Simulation summary

At the RPBE level, F diffusion along the coherent interface of W(001) with TiN(001) (matched at 1:1 surface cells, rotated by 0°, TiN strained by 5.9% and 5.9%) (remark: the same calculation in r2SCAN missed its lab check; an idealized interface) shows an energy of substitutional F above the most favourable F configuration there of 0.73 eV.